Formula	Space group	Method	Result
Sc2TiZnC	#123	DFT (r2SCAN)	electrons per atom (filled shells, C 2p) 3.5; band centre from the Fermi level (filled shells, C 2p) -2.78 eV
Fe3RhPt6	#11	DFT (r2SCAN)	site moments (Rh) 1.04 μB
ZrPdCuZn	#216	DFT (r2SCAN)	wavelength (dip in reflectance) 600 nm; reflectance (dip in reflectance) 34 %
Ba6PN2I3	#12	r²SCAN+rVV10	energy of formation -1.43 eV/atom
CaTiF6	R-3	hybrid DFT (HSE06)	calculated band gap 7.19 eV
Sc4IrAg3	R-3m	DFT (r2SCAN)	shear modulus 36.0 GPa; Young's modulus 96.9 GPa; Poisson ratio 0.35; density 7.61 g/cm³; hydrostatic bulk modulus 105 GPa; universal anisotropy index 0.16
Bi4SnS7	#8	r²SCAN+rVV10	hydrostatic bulk modulus 41.7 GPa
Mn3Pt12Sn	#123	DFT (r2SCAN)	states at the Fermi level per eV per atom of its element (Mn 3d) 0.20; states at the Fermi level per eV per atom of its element (Pt 5d) 0.75; states at the Fermi level per eV per atom of its element (Sn 5s) 0.083; states at the Fermi level per eV per atom of its element (Sn 5p) 0.12
Ca3Ag4Al7	#12	DFT (r2SCAN)	unscreened plasma energy of free electrons 4.05 eV; least unscreened plasma energy over polarisations 3.31 eV; lowest plasmon 12.73 eV; plasmonic quality −ε1/ε2 at 633 nm 0.48; sunlight absorbed by an opaque piece 32 %; daylight through a 10 nm film 20 %
CsK2Sc(PO4)2	#164	hybrid DFT (HSE06)	calculated least direct gap 6.28 eV; calculated band gap with spin-orbit coupling 6.14 eV
CdInVF6	#5	r²SCAN+U	site moments (V) 1.55 μB
BaMnCl4	#141	hybrid DFT (HSE06)	calculated least direct gap 5.83 eV